crystal & space group & method & remark & magnetic moment [μ_B/atom] \\
\hline
Ga$_2$LiF$_6$ & P4$_2$/mnm & r2SCAN & - & 0.00 \\
Ag$_2$MgSb & I4/mmm & r2SCAN & - & 0.00 \\
BiPbTe$_2$ & R$\bar{3}$m & r2SCAN & - & 0.00 \\
CrCaP$_2$O$_7$ & P$\bar{1}$ & r2SCAN+U & - & 0.00 \\
Mn$_2$ScGe$_2$ & I4/mmm & r2SCAN & - & 0.00 \\
MoB2S4 & R3m & r2SCAN+rVV10 & - & 0.00 \\
Ge4Si & P41212 & r2SCAN & - & 0.00 \\
TiPb$_2$O$_4$ & P4$_2$/mbc & r2SCAN+U & - & 0.00 \\
Ta4IrSi3 & I4/mcm & PBEsol & - & 0.00 \\
OsRu$_3$Ba$_{11}$KH$_{24}$O$_3$F & Pm & r2SCAN & - & 0.00 \\
Fe$_5$Ti$_4$Sb$_4$ & P$\bar{4}$3m & r2SCAN & the magnetic order is undecided & 0.40 \\
Mg2Zn5Al2(Br2Cl)2(OH)14F4 & P-1 & r2SCAN+rVV10 & - & 0.00 \\